We ran r2SCAN+rVV10 on SbSe [Imm2] and found that its states at Fermi level with spin-orbit coupling is 0.04 per eV per atom.

When Y4BiTe3 [Cmmm] is calculated with r2SCAN+rVV10, the states at Fermi level with spin-orbit coupling is 0.52 per eV per atom.

We ran DFT (r2SCAN) on ZrTiMnIr [F-43m] and found that its states at Fermi level with spin-orbit coupling is 0.20 per eV per atom and its cohesive energy with spin-orbit coupling is 5.49 eV/atom.

We ran r2SCAN+rVV10 on CsSn3Cl8 [Cm] and found that its states at Fermi level with spin-orbit coupling is 0.15 per eV per atom.